First-principles data

initially bare W(110), then modified (added O: 1.2 per nm²), recoil ejection of WO from the surface, kick along the outward normal to the group WO as a whole with ligands that it shared with its neighbours, which has 10 W-W and 2 O-W bonds to the surface and whose W lies 1.16 Å below the highest atom, 0.85 nm² cell at 0 K by r2SCAN -> mean length of its W-W bonds to the surface (before the kick) 2.91 Å, mean length of its O-W bonds to the surface (before the kick) 2.05 Å, W-O bond length within the group (before the kick) 2.06 Å, total Bader charge of the group (before the kick) -0.79 e, Bader charge of the kicked W (before the kick) 0.28 e, mean Bader charge of the W bonded to it (before the kick) 0.05 e